Compound & Case & Functional & Remark & log10 of the probability of reaction per impinging gas molecule at 300 °C, provided the layer does not block it \\
\hline
reaction Ir(MeCp)(chd)* → Ir(cyclo[C(CH2)CHCHCHCH])(chd)* + H* on Ir(211) precovered with 7.7 NH per nm² & 1.82 nm² cell, chd: 1,3-cyclohexadiene & harmonic transition-state theory on optB88-vdW//rev-vdW-DF2 & the same calculation in rev-vdW-DF2 missed its lab check on clean surfaces' barriers; may be too fast, as any rise to the separated fragments isn't counted & -0.3 \\
elementary step Mo(CH2CHCH2)4* → Mo(CH2CHCH2)3* + CH2CHCH2* on Mo(110) in the presence of 2.9 preadsorbed CH2CHCH2 per nm² & 1.75 nm² cell & harmonic transition-state theory on rev-vdW-DF2 & this method missed its lab check on clean surfaces' barriers; the layer rearranges into a higher form than its reference, and a lower one may exist; the search may have missed a lower arrangement of the layer; any barrier to entering the layer is left out; no saddle, and the path may rise further; may be too fast, as any rise to the separated fragments isn't counted & 0.0 \\
reaction Ru(CH2CHCHCH2)(PhEt)* → Ru(CH2CHCHCH2)* + PhEt* on Ru(10-15) precovered with 1.2 PhEt per nm² & 1.69 nm² cell, PhEt: ethylbenzene & harmonic transition-state theory on rev-vdW-DF2 & this method missed its lab check on clean surfaces' barriers; the barrier may be too high, as the path starts above the reactants' lowest state; the saddle has no imaginary mode on a rigid slab; may be too fast, as any rise to the separated fragments isn't counted & 0.0 \\